Within r2SCANh, CdSbAs (space group I212121, orthorhombic) is found to have a formation energy of -0.12 eV per atom. Ge2IrO6 (space group P42/mnm, tetragonal) was studied in HSE06, where its theoretical band gap equals 1.51 eV.